DFT results

Calculations on omega-phase titanium with DFT (PBEsol) yield a lowest optical phonon at the zone centre (negative if imaginary) of 133.9 cm⁻¹.
With DFT (PBE), we obtain for half-Heusler yttrium platinum bismuthide (under uniaxial strain of -1% in the [111] direction) a lowest optical phonon at the zone centre (negative if imaginary) of 107.9 cm⁻¹.
With Stillinger-Weber (force field), we obtain for an atomically thin sheet of tungsten ditelluride (WTe2) (both in-plane lattice constants changed by +0.8%) a lowest optical phonon at the zone centre (negative if imaginary) of 111.2 cm⁻¹.
Calculations on SnSi4C5 (space group I-4m2) with MACE-MPA-0+D3(BJ) (machine-learned potential) yield a lowest optical phonon at the zone centre (negative if imaginary) of 126.5 cm⁻¹.
With SevenNet-l3i5 (machine-learned potential), we obtain for ScLaO3 (space group R32) a lowest optical phonon at the zone centre (negative if imaginary) of 100.6 cm⁻¹.
Calculations on L12 Pd3Au (space group Pm-3m) (+2% biaxial strain in the (110) plane) with PET-OMAD-S (machine-learned potential) yield a lowest optical phonon at the zone centre (negative if imaginary) of 120.1 cm⁻¹.
With rigid-ion Morse (force field), we obtain for Zn4SnSiO8 (space group I-4) ((110) biaxial strain, ε = -0.5%) a lowest optical phonon at the zone centre (negative if imaginary) of 93.83 cm⁻¹.
Calculations on the cadmium zinc fluoride CdZnF4 (space group Cmmm) (at a pressure of 9 GPa) with PET-MAD-S 1.6+D3(BJ) (machine-learned potential) yield a lowest optical phonon at the zone centre (negative if imaginary) of -98.72 cm⁻¹.
With PET-OMat-S (machine-learned potential), we obtain for Mn2HgTe3 (space group I-4m2) (remark: not the ground state) a lowest optical phonon at the zone centre (negative if imaginary) of 29.45 cm⁻¹.
Calculations on Si5C3Ge2 (space group R3m) with MACE-MPA-0 (machine-learned potential) yield a lowest optical phonon at the zone centre (negative if imaginary) of 57.21 cm⁻¹.
With EAM (force field), we obtain for the Mo-Ag compound Mo3Ag (space group Pm-3n) a lowest optical phonon at the zone centre (negative if imaginary) of 128.0 cm⁻¹.
Calculations on NaLaAlTaO6 (space group F-43m) with CHGNet 0.3.0 (machine-learned potential) yield a lowest optical phonon at the zone centre (negative if imaginary) of -188.4 cm⁻¹.